DFT results

Calculations on Ag2MgGeSe4 (I-4, no. 82) with r²SCAN+rVV10 yield a shear modulus of 12.1 GPa, a Young's modulus of 33.6 GPa, a Poisson ratio of 0.39, a density of 5.13 g/cm³, a hydrostatic bulk modulus of 52.4 GPa and a universal anisotropy index of 0.72.

Calculations on CuInTeS (R3m, no. 160) with r²SCAN+rVV10 yield a bulk modulus of 61 GPa.

With r²SCAN + SOC, we obtain for Ag2PbSiF8 (P2/m, no. 10) a valence spin splitting of 0.00 meV, a valence spin splitting coefficient α of 0.00 eV Å, a conduction spin splitting of 0.00 meV and a conduction spin splitting coefficient α of 0.00 eV Å.

Calculations on Ag3Zn4Ga (P4/mmm, no. 123) with r²SCAN yield a resistivity times mean free path along worst axis of 9.94 ×10⁻¹⁶ Ω m².